| crystal | space group | method | remark | E_f [eV atom⁻¹] |
|---|---|---|---|---|
| BePb2S3 | Immm, orthorhombic | HSE06 | - | -0.41 |
| Sr4Au4In3Ag | P1, triclinic | r2SCAN | - | -0.67 |
| SnSbAs2 | Cm, monoclinic | HSE06 | doubtful: it includes the strain energy of another functional's geometry | 0.02 |
| RbNa2F3 | Immm, orthorhombic | PBEsol | - | -2.66 |
| Ni2GaSi | P63/mmc, hexagonal | PBEsol | - | -0.41 |
| Sc2Pd2ZnAu | Amm2, orthorhombic | r2SCAN | - | -0.83 |
| Rb2AuBr | R-3m, rhombohedral | SevenNet-l3i5 (machine-learned potential) | - | -1.06 |
| Sr4N2BrI | R-3m, rhombohedral | PBEsol | - | -1.34 |
| Cu2Sn | Fm-3m, cubic | PBEsol | - | 0.26 |
| KLaTi2O6 | C2/m, monoclinic | MACE-MPA-0 (machine-learned potential) | - | -3.17 |
| B2In2PAs3 | Cm | HSE06 | - | 0.14 |
| MgScCu2Ag2 | Imm2, orthorhombic | LDA | doubtful: it includes the strain energy of another functional's geometry | -0.16 |
| Zn2Si2P2SbAs | C2, monoclinic | vdW-DF-cx | doubtful: it includes the strain energy of another functional's geometry | -0.12 |
| Ge3S2Se2Te2 | P3m1, trigonal | r²SCAN+rVV10 | - | -0.10 |
| K2Sr2AsP | P-4m2, tetragonal | r²SCAN+D3(BJ) | - | -0.90 |
| Pb6SiO8 | F-43m, cubic | PBEsol | - | -1.47 |
| WPO4 | Amm2 | HSE06 | - | -1.73 |
| Cr2Zn | I4/mmm, tetragonal | HSE06 | not the ground state; doubtful | 0.90 |
| PbCd2Se2S | Cm, monoclinic | r2SCAN | - | -0.65 |
| cubic calcium zirconium hexafluoride | Fm-3m, cubic | r²SCAN+rVV10+SOC | - | -4.12 |
| MgScZr | P3m1 | PET-MAD-S 1.6 (machine-learned potential) | - | 0.02 |
| LaLuScMg3 | I4/mmm, tetragonal | MACE-MPA-0 (machine-learned potential) | - | -0.05 |
| Zr3Si3N8 | R-3m, rhombohedral | r²SCAN+rVV10 | - | -1.20 |
| Zr2TiCo6Ge3 | Immm, orthorhombic | PBEsol | - | -0.50 |
| Au3Ge | Pm-3m, cubic | r2SCAN | - | 0.17 |
| Zn3Al5 | Cmmm, orthorhombic | LDA | - | 0.03 |
| Hg4STe2Se | Cm, monoclinic | PBEsol | - | -0.15 |
| PbCdSnS3 | P3m1, trigonal | vdW-DF-cx | doubtful: it includes the strain energy of another functional's geometry | -0.75 |
| HfTiWC2 | R3m, rhombohedral | r2SCAN | - | -0.73 |
| InAlSe3 | Cc, monoclinic | r2SCAN | - | -0.85 |
| Y2ScRh3Ni3In3 | Imm2 | SevenNet-l3i5 (machine-learned potential) | - | -0.59 |
| Hf3MnP4 | P3m1, trigonal | HSE06 | - | -0.97 |